First-principles data

HSE06 predicts that AcSiBO5 (Pc) (spin polarisation off) has a volume of 11.9 Å³ per atom.

r2SCAN gives Lu3Au3Bi4 (I-43d) a bulk modulus of 80 GPa.

r2SCAN gives As3Se2 (R-3m) a London penetration depth without defects in r2SCAN, with any correction for spin-orbit coupling of 79 nm, a coherence length without defects in r2SCAN, with any correction for spin-orbit coupling of 616 nm, a product of λ and the phonons' mean square energy in r2SCAN, with any correction for spin-orbit coupling of 87 meV² and a logarithmic mean energy of the phonons that couple in r2SCAN, with any correction for spin-orbit coupling of 9.2 meV.

Boltzmann equation in the hybrid HSE06 predicts that CuMgO2 (Cmme) (remark: without scattering by spins) has a ratio of the best direction's lattice thermal conductivity to the worst's at 300 K by the Boltzmann equation in HSE06 of 1.10, a lattice thermal conductivity in its worst direction at 300 K by the Boltzmann equation in HSE06 of 16.88 W/(m K) and a mean lattice thermal conductivity in HSE06 at 300 K of 17.47 W/(m K).

Boltzmann equation in r2SCAN, with Sr's mass set to 137.3 gives SrCaYInTe4 (P2/m) (temperature: 300, mass of: Sr, mass: 137.3) a share of the lattice thermal conductivity that is tunnelling between modes at 300 K by the Boltzmann equation in r2SCAN, with one element's mass changed of 7.20 %, a share of the heat-carrying phonons' scattering that is by four-phonon collisions at 300 K by the Boltzmann equation in r2SCAN, with one element's mass changed of 16.5 %, a free path beyond which half of the heat is carried at 300 K by the Boltzmann equation in r2SCAN, with one element's mass changed of 18.0 nm, a lattice thermal conductivity along a at 300 K by the Boltzmann equation in r2SCAN, with one element's mass changed of 1.71 W/(m K), a lattice thermal conductivity along b at 300 K by the Boltzmann equation in r2SCAN, with one element's mass changed of 1.95 W/(m K) and a lattice thermal conductivity along c at 300 K by the Boltzmann equation in r2SCAN, with one element's mass changed of 1.57 W/(m K).

r2SCAN gives Li2PdSc4Si8O24 (P-1) a formation energy of -3.04 eV per atom.

r2SCAN predicts that YAsO3 (P2_1/c) has a net magnetic moment of 0.00 μB per atom.

r2SCAN predicts that a Co3Ge3Si4(321) slab (Im-3m) (spin polarisation off) has a surface energy of 1.29 J/m².

Boltzmann equation in r2SCAN+rVV10 predicts that LiIn4P3Te2 (I-4m2) (temperature: 300) has a mean lattice thermal conductivity at 300 K by the Boltzmann equation in r2SCAN of 7.69 W/(m K), a lattice thermal conductivity in r2SCAN with dispersion forces at 300 K in the worst direction of 2.85 W/(m K), a ratio of the lattice thermal conductivity in r2SCAN with dispersion forces at 300 K in the best direction to that in the worst of 3.5, a mean width of the phonons, as a share of their frequency, in r2SCAN with dispersion forces at 300 K of 0.8 % and a share of the lattice thermal conductivity that is tunnelling between modes at 300 K by the Boltzmann equation in r2SCAN of 0.79 %.

r2SCAN predicts that a MgTi2N3(130) slab (Immm) has a surface energy of 1.34 J/m².

G0W0@r2SCAN predicts that Y2TiN3 (P6_3/mmc) (start: r²SCAN) has a lifetime of electrons at 2 eV by G0W0 of 2.6 fs, an inelastic mean free path of electrons at 2 eV by G0W0 of 0.7 nm, a lifetime of holes at 2 eV by G0W0 of 23.4 fs, an inelastic mean free path of holes at 2 eV by G0W0 of 3.6 nm and an inelastic mean free path of electrons at 5 eV by G0W0 of 1.1 nm.

r2SCAN+rVV10 gives a Cs6SBr(11-1) slab (C2/m) a surface energy of 0.11 J/m².